DFT results

Task: estimate the r2SCAN ΔSCF on r2SCAN+rVV10 geometries result for a C atom (bonded to 3 H and N; C-N 1.45 Å; one of 3 alike) of intact adsorbed Hf(NEtMe)4 on amorphous SiO2 with 4.1 F atoms/nm² (adsorbed at a surface density of 0.69 × 10¹⁴ per cm²) (remark: not checked against measurements; one small patch, and a learned potential made the glass; the surface is metastable, as it has a lower form).
Answer: C 1s core-level shift (CLS) vs. C bonded to 3 H and N in gas-phase TEMAH, averaged over 4 such atoms 0.52 eV, ΔBE_initial(C 1s) vs. C bonded to 3 H and N in gas-phase Hf(NEtMe)4, 4-atom mean 1.04 eV and final-state (screening) contribution to the C 1s core-level shift relative to C bonded to 3 H and N in gaseous Hf(NEtMe)4, a mean over 4 such atoms -0.52 eV